Calculated properties

substitutional N at the O site in amorphous InGaZnO₄, at an O site originally bonded to Ga at 1.86 Å, Zn at 1.97 Å, In at 2.21 Å, Fermi level at the conduction band minimum, against ½N2 and ½O2 | HISS (remark: a learned potential made the glass; not checked against measurements, and a related check on crystals missed; one site in one model) | formation energy at charge +1 5.75 eV | formation energy at charge -1 3.73 eV
AlO adsorbed on Mo(110) | optB88-vdW//rev-vdW-DF2 (remark: the same calculation in rev-vdW-DF2 missed its lab check) | ΔEf (vs. Al(s), H₂O(g), H₂(g)) -2.25 eV
CH₃CHC on Ru(101̄5) | RPBE//rev-vdW-DF2 (remark: the same calculation in rev-vdW-DF2 missed its lab check) | E_f (vs. CH₄(g), H₂(g)) 2.91 eV